Computed values

compound & system & theory & remark & result \\
\hline
bare Cu(111) & reaction [C4H9S]* + Ta(NtBu)(NMe2)3 → NMe2* + [C4H9S]Ta(NtBu)(NMe2)2 (Ta(NtBu)(NMe2)3 = (tert-butylimido)tris(dimethylamido)tantalum) at a full inhibitor layer of butanethiol (bound by BuSH → C4H9S* + ½ H2; 6.1 per nm²), 1.48 nm² cell, gas at 10 Pa & transition-state theory on optB88-vdW//r2SCAN+rVV10 & not checked against measurements; a surface atom is drawn up, over an unknown barrier; an inhibitor lifts off the surface, over an unknown barrier; from a constrained structure, not a true saddle; with estimated vibrations & Arrhenius activation energy of the reaction from the adsorbed state at 250 °C 2.66 eV; log10 of the rate constant from the adsorbed state in s⁻¹ at 250 °C -15.2; log10 of the reaction probability per impingement at T = 250 °C -28.2 \\
chlorinated monoclinic HfO2(-111), with 2.3 terminal Cl and 6.9 bridging Cl per nm² & reaction Mo(PhEt)2 → Mo(PhEt)* + PhEt (Mo(PhEt)2 = bis(ethylbenzene)molybdenum), 1.31 nm² cell, gas at 10 Pa & transition-state theory on rev-vdW-DF2//r2SCAN+rVV10 & this method missed its lab check on sticking probabilities; a lower path may exist; a spin crossing wasn't calculated; an electron probably moves on adsorption; includes the strain of a crowded layer; the saddle may be that of another motion & Arrhenius activation energy of the reaction from the adsorbed state at 250 °C 1.79 eV; log10 of the rate constant from the adsorbed state in s⁻¹ at 250 °C -3.8 \\
Ru (0001), bare & reaction C5H9O2* + H2 → tBuCOOH + H* at a full inhibitor layer of pivalic acid (bound by tBuCOOH → C5H9O2* + ½ H2; 3.8 per nm²), 1.57 nm² cell, gas at 10 Pa & transition-state theory on optB88-vdW//r2SCAN+rVV10 & r2SCAN+rVV10 missed its lab check on layers' densities and losses; a bond of the adsorbed molecule is much longer than in the gas & Arrhenius activation energy of the reaction from the adsorbed state at 250 °C 0.62 eV; log10 of the rate constant from the adsorbed state in s⁻¹ at 250 °C 6.8 \\
amorphous Si$_{3}$N$_{4}$ with 4.3 NH$_{2}$ and 4.3 NH per 100 Å² of surface & reaction N-H* + Ni(dmap)2 → N-Ni(dmap)* + Hdmap (Ni(dmap)2 = bis(1-dimethylamino-2-propoxo)nickel), 2.33 nm² cell, gas at 10 Pa & transition-state theory on r2SCAN+rVV10 & this method missed its lab check on sticking probabilities; a lower, reacted state exists; a structure isn't fully relaxed; its edge-sharing tetrahedra may be unusually reactive; its electronic state is in doubt; one patch of a glass that a learned potential made; the slab has a lower form & Arrhenius activation energy of the reaction from the adsorbed state at 250 °C 1.16 eV; log10 A (s⁻¹), reaction from the adsorbed state, 250 °C 13.7; log10 of the rate constant from the adsorbed state in s⁻¹ at 250 °C 2.5; log10 of the backward rate constant (s⁻¹) at 250 °C 13.0; log10 of the reaction probability per impingement at T = 250 °C -5.8 \\